Within B2GP-PLYP-D3(BJ)//ωB97X-D3(BJ), gaseous OsS⁺ (sextet, cation of: osmium monosulfide) (remark: a ground state's spin is unsure) is found to have a ΔE_elec (quartet − sextet) of 0.40 eV.
Within harmonic transition-state theory on optB88-vdW//rev-vdW-DF2, Ta(CH3)Cl* → Ta(CH3)* + Cl* on the N-terminated ε-TaN(10-11) surface (remark: the same calculation in rev-vdW-DF2 missed its lab check on barriers) is found to have a log10 of the rate constant of the forward reaction in s⁻¹ at 200 °C of 7.7, a log10 of the rate constant of the forward reaction in s⁻¹ at 300 °C of 8.8, a log10 of the rate constant of the forward reaction in s⁻¹ at 400 °C of 9.5 and a log10 of the backward rate constant in site⁻¹ s⁻¹ at 300 °C and unit coverages of 8.0.
Within GGA-PBEsol, a perovskite SrTiO3/CaZrO3 (110) superlattice (1 and 1 cation planes in turn, stress-free, space group Ccc2, pseudocubic axes a ≤ b, single domain at 0 K and fixed strain) (remark: the same calculation in r2SCAN+rVV10 missed its lab check; the cell is polar, so this may be a frozen ferroelectric's response; omits the quantum motion that keeps real SrTiO3 non-polar) is found to have a finite-field dielectric constant along the stacking direction between ±1 MV/cm of 54.2, a ΔP⊥ at an out-of-plane field of 1 MV/cm of 4.71 μC/cm2 and a stored energy density ∫E dP from 0 to 1 MV/cm normal to the layers of 2.33 J/cm³.
2-atom Ni nucleus on an Ag(111) substrate (lowest form found, unreacted with the surface) was studied in RPBE (remark: the same calculation in r2SCAN+rVV10 missed its lab check), where its island binding energy per atom with respect to well-separated adatoms (> 0 if bound) equals 0.34 eV, its detachment energy of one atom to an isolated adatom equals 0.68 eV, its energy per atom relative to the bulk metal equals 1.74 eV and its average energy per atom needed to remove all atoms of the cluster from the surface to vacuum as free atoms equals 2.39 eV.
Within RPBE on rescaled r2SCAN geometries, one H atom captured by the Ta monovacancy in TaC (tantalum carbide) (space group Fm-3m) (remark: not checked against measurements) is found to have a log10 of the vacancy concentration per host atom required to trap 50% of the H at 100 °C of -25.1, a log10 of the vacancy concentration per host atom required to trap 50% of the H at 400 °C of -14.2 and a log10 of the vacancy concentration per host atom required to trap 50% of the H at 800 °C of -9.2.
the gas-phase reaction ZrBr4 + HF → ZrFBr3 + HBr was studied in PBE0-D3(BJ) (remark: not checked against measurements), where its ΔrH(298 K) equals -15.1 kJ/mol and its entropy change of the reaction at 298 K and 1 bar equals 21 J/(mol K).
Within GGA-PBEsol, the band of the symmetric C-H stretch of CH3 bonded to N (3 modes per cell) at the reacting site after the step Hf(NEtMe)4 → Hf(NEtMe)3* + NEtMe* on Si3N4(0001) (β phase, clean surface) (1.5 nm² cell) (remark: such values missed their lab check in r2SCAN+rVV10; the product may have lower forms) is found to have an intensity-weighted average harmonic wavenumber of 2887 1/cm.
the gas-phase dissociative electron attachment e⁻ + Ru(Me-amd)(CO) → Ru(CO)⁻ + Me-amd (Me-amd: N,N'-dimethylacetamidinato) was studied in B2GP-PLYP-D3(BJ)//ωB97X-D3(BJ) (remark: not checked against measurements; spin-contaminated), where its 0 K thermochemical threshold energy equals 2.55 eV.
A Te atom occupying an As lattice site in zinc-blende gallium arsenide (charge +1, no free-carrier scattering, 1e20 defects/cm³) was studied in HSE06 (partly with r2SCAN force constants) + T-matrix and Boltzmann transport (remark: the same calculation in r2SCAN missed its lab check on dopants that give free carriers), where its phonon thermal conductivity at 300 K with the defect's mass mismatch but unchanged force constants equals 39.2 W/mK.
A freestanding (111) thin film (t = 0.62 nm) of NiSi2 (nickel disilicide) (space group Fm-3m) (6 atomic layers, both faces Si-terminated and cut 0.78 Å above the next Ni layer, with 8 Cl atoms/nm² adsorbed in an ordered layer on the top face) was studied in RPBE on rescaled r2SCAN geometries (remark: this method missed its lab check on elements' work functions), where its average work function of the top and bottom surfaces equals 5.43 eV.
The initial uptake of HfCl4 after the inhibitor iodoethane (100 Pa; a full layer wherever it stays) on clean Cu(111) vs. amorphous HfO2 with 6.7 OH/nm² (precursor at 10 Pa) was studied in transition-state theory on rev-vdW-DF2//r2SCAN+rVV10 (no better than guessing on published processes) (remark: this method missed its lab check on sticking probabilities; first steps on ideal surfaces, not a film's selectivity; one patch of a glass that a learned potential made; the limits are for a further step that takes 1 s or no time; this approach missed its lab check on selectivity; uptake on HfO2 may be too high), where its lower limit of log10 of the uptake-rate ratio Cu(111)/HfO2 at 150 °C equals -8.8, its lower limit of log10 of the uptake-rate ratio Cu(111)/HfO2 at 250 °C equals -10.2, its lower limit of log10 of the uptake-rate ratio Cu(111)/HfO2 at 350 °C equals -11.1, its orders of magnitude by which uptake on Cu(111) is faster than on HfO2 at 150 °C, upper limit equals 0.0, its orders of magnitude by which uptake on Cu(111) is faster than on HfO2 at 250 °C, upper limit equals 0.0 and its orders of magnitude by which uptake on Cu(111) is faster than on HfO2 at 350 °C, upper limit equals -0.1.
Ethanol adsorbed on amorphous WO3 with 4.1 × 10¹⁴ OH/cm² (model of W native oxide) (1.46 nm² cell) was studied in HSE06-D3(BJ)//r2SCAN+rVV10 (remark: not checked against measurements; one patch of a glass that a learned potential made), where its molecular adsorption energy, E(surface + molecule) − E(surface) − E(molecule) equals -0.87 eV.
Within HSE06 (relaxed in HSE06), one Cl atom replacing one O atom in amorphous In-Ga-Zn oxide (In:Ga:Zn atomic ratio 1:3:6) (at an O site originally bonded to Ga at 1.82 Å, Zn at 1.87 Å, Zn at 1.94 Å) (remark: a learned potential made the glass; not checked against measurements; one site in one model; the ion has left its site, so it's more like an interstitial near a neutral vacancy) is found to have a (+/-) defect level below the bottom of the conduction band of 0.05 eV.
the SF6 adsorption complex on clean Mo(110) (coverage 0.89 per nm², intact) was studied in r2SCAN+rVV10 (remark: at best metastable, as a reacted form is lower in r2SCAN+rVV10), where its slab deformation energy equals 0.00 eV, its E_def(adsorbate) equals 0.00 eV, its adsorbate-surface interaction energy relative to the deformed fragments equals -0.28 eV and its nonlocal dispersion contribution to the adsorption energy equals -0.23 eV.
The reaction Mo(cht)(CO)2* + H2 → Mo(cht)(CO)(H2)* + CO on amorphous Al2O3 with 7.2 OH per nm², carrying the product of Mo(cht)(CO)3 → Mo(cht)(CO)2* + CO (1.11 nm² cell) was studied in HSE06-D3(BJ)//r2SCAN+rVV10 (remark: not checked against measurements; one patch of a glass that a learned potential made; the slab has a lower form), where its reaction energy to the adsorbed products, relative to the separated reactants equals 0.91 eV, its overall reaction energy, separated reactants to separated products equals 1.19 eV and its desorption energy of the gaseous by-product equals 0.28 eV.
Within r2SCAN ΔSCF on r2SCAN+rVV10 geometries, a surface Ir atom (bonded to 9 Ir, and to Cl of the adsorbate; 1.2 Å below the adsorbate-free surface's top heavy atom) beside reacted HCl (split into Cl (on Ir) and H (on Ir)) on Ir(111), with a quarter layer of O in fcc hollows (2×2) (coverage 0.98 per nm²) (remark: other products may be lower) is found to have an Ir 4f7/2 core-electron binding energy (CEBE) from EF on a scale anchored to one measured line of 60.58 eV, a ΔBE(Ir 4f7/2) vs. the substrate peak of -0.23 eV, a ΔBE_initial(Ir 4f7/2) vs. substrate peak of -0.28 eV and a final-state (screening) contribution to the Ir 4f7/2 binding energy shift from the substrate line of 0.05 eV.
Within PBE0-D3(BJ), gaseous Zr(OMe)3(OSiMe3) is found to have a shortest center-to-ligand Zr-O distance of 1.923 Å, a longest Zr-O bond length, centre to ligand of 1.947 Å, an intrinsic atomic orbital partial charge on the central zirconium of 1.63 e and a QTAIM charge on the central Zr of 2.65 e.
Within transition-state theory on optB88-vdW//r2SCAN+rVV10, the reaction HfI4 → HfI3* + I* at a full inhibitor layer of ethanol (bound by EtOH → C2H5O* + ½ H2; 5.7 per nm²), less one molecule per cell, on clean (0001) surface of ruthenium (1.57 nm² cell, gas at 10 Pa) (remark: not checked against measurements; from a constrained structure, not a true saddle; the inhibitors move aside, over an unknown barrier; the rate leaves out the wait in a deeper state, so may be far too fast; the top may be a constrained point on the way into the layer; with estimated vibrations) is found to have an Arrhenius parameter Ea for the rate constant from the adsorbed state at 250 °C of 0.00 eV, a log10 of the forward rate constant from the adsorbed state (s⁻¹) at 250 °C of 12.0, a log10 of the reverse rate constant in s⁻¹ at 250 °C of -9.3 and a base-10 logarithm of the reactive sticking coefficient, 250 °C of -1.0.
O-deficient perovskite SrTiO3 with 1 O-site vacancy and 2 O-site N per 4 f.u. (lowest arrangement found, stress-free, space group P1) was studied in GGA-PBEsol (remark: not checked against measurements), where its calculated bandgap energy equals 1.56 eV.
Within a mean-field microkinetic model on rev-vdW-DF2 (worse than guessing on published processes), the Co(acac)2/purge/Si2Cl6/purge/H2/purge thermal ALD cycle for CoSi on CoSi(100) (Co/Si termination) (doses: 10 Pa for 2 s then 100 Pa for 10 s then 100 Pa for 10 s, with 5 s purges, acac: acetylacetonate) (remark: this model missed its lab check; growth from the precursor alone may be false; the model has no sink for the precursor's carbon, so any that stays limits growth; some by-products' volatility is assumed; no growth of CoSi, with solid SiC favoured; that may be false, as this functional puts deposition too far uphill) is found to have a net areal density of Co atoms added per cycle at 200 °C of 0.00 atoms/nm² and a net areal density of Si atoms added per cycle at 200 °C of 0.00 atoms/nm².
the H interstitial at a (101) twin boundary in C54-phase TiSi2 (1.24 solute atoms per nm², with a the shortest axis and c the longest) was studied in r2SCAN + Landauer transport (remark: this method missed its lab check on pure metals' clean boundaries; the solute hardly binds there; the solute's site lies off the boundary plane; may not be converged), where its ΔγGB (specific resistance change from the clean GB) equals 0.1 fΩ m², its areal resistance equals 1.08 fΩ m², its R̄ equals 41.0 % and its G/A (Landauer) equals 0.3794 ×10¹⁵ S/m².
an N dangling bond (backed by two Si) with added F near the interface of nitrided SiO2 on Si(001) (2.0 Å into the amorphous SiO2 from interface 2) was studied in r²SCAN (remark: one site in one model; the site was built around H, so may be tight; a lower structure may be missing; not checked against measurements), where its passivation energy relative to F2 molecules (negative if exothermic) with the Fermi level at Si midgap equals -0.98 eV and its passivation energy with HF, releasing 1/2 H2 (negative if exothermic, Fermi level at Si midgap) equals 1.84 eV.
Within r2SCAN+rVV10, AlN (wurtzite, P6_3mc) ((0001) film at -1% biaxial strain) is found to have a cell volume per cation of 20.44 Å^3, an axial ratio c/a of 1.627, a mean wurtzite internal parameter u of 0.3790 and an average in-plane normal stress, (σ1 + σ2)/2, tension positive of -5.1 GPa.
the reaction Rh(acac)3* → Rh(CH3C(O)CHC(CH2)O)(acac)2* + H* on Rh(111) precovered with 3.8 NH per nm² (1.57 nm² cell, acac: acetylacetonate) was studied in rev-vdW-DF2, where its length of the breaking C-H bond in the transition state equals 1.39 Å, its absolute value of the transition-state imaginary frequency, frozen slab equals 642 1/cm, its net charge on the adsorbate at the saddle point (Bader partitioning) equals -0.62 e and its ΔE_ZPE‡ for the forward reaction equals -0.15 eV.